## MoTaSi (Ima2), (010) slab, t_film = 9.0 Å
DFT (r2SCAN) results
density of electronic states g(E) within roughly 0.2 eV on either side of the Fermi level: 0.896 states/eV per atom

## PtSbSe (Pmn2₁), (010) slab, t_film = 10.3 Å
hybrid DFT (HSE06) results
density of electronic states g(E) within roughly 0.2 eV on either side of the Fermi level: 0.609 states/eV per atom

## MnSrSb₂ (P4/nmm), (100) slab, t_film = 8.7 Å
SCAN+rVV10 results
remark: not the ground state
density of electronic states g(E) within roughly 0.2 eV on either side of the Fermi level: 0.441 states/eV per atom
electron spin polarization in an energy window around EF: 43.11 %
highest spin magnetic moment among all atomic sites: 3.540 Bohr magnetons

## Co₂BaGe₂ (I4/mmm), (100) slab, t_film = 5.9 Å
DFT-PBEsol results
density of electronic states g(E) within roughly 0.2 eV on either side of the Fermi level: 0.814 states/eV per atom

## IrRuLa₄ (Cmmm)
WC results
density of electronic states g(E) within roughly 0.2 eV on either side of the Fermi level: 0.669 states/eV per atom

## Ir₂La₅ (C2/c), (001) slab, t_film = 3.6 Å
optB88-vdW results
density of electronic states g(E) within roughly 0.2 eV on either side of the Fermi level: 1.354 states/eV per atom

## CoRu₅Nb₄ (C2/m), (100) slab, t_film = 13.3 Å
hybrid DFT (HSE06) results
density of electronic states g(E) within roughly 0.2 eV on either side of the Fermi level: 0.488 states/eV per atom

## SnPtMg₂ (P6₃/mmc), (112̄0) slab, t_film = 11.5 Å
rMS-RPBEl results
remark: doubtful
density of electronic states g(E) within roughly 0.2 eV on either side of the Fermi level: 0.255 states/eV per atom

## IrTi₄Zr (C2/m), (100) slab, t_film = 16.1 Å
DFT-PBEsol results
density of electronic states g(E) within roughly 0.2 eV on either side of the Fermi level: 1.450 states/eV per atom

## In₂Co (Fddd), (100) slab, t_film = 3.9 Å
DFT (r2SCAN) results
density of electronic states g(E) within roughly 0.2 eV on either side of the Fermi level: 0.408 states/eV per atom
highest spin magnetic moment among all atomic sites: 1.679 Bohr magnetons

## Pt₂Ta (Immm), (010) slab, t_film = 9.8 Å
hybrid DFT (HSE06) results
density of electronic states g(E) within roughly 0.2 eV on either side of the Fermi level: 0.532 states/eV per atom

## Al₂Sc₆O (Fm3̄m), (111) slab, t_film = 5.1 Å
DFT-PBEsol results
density of electronic states g(E) within roughly 0.2 eV on either side of the Fermi level: 1.294 states/eV per atom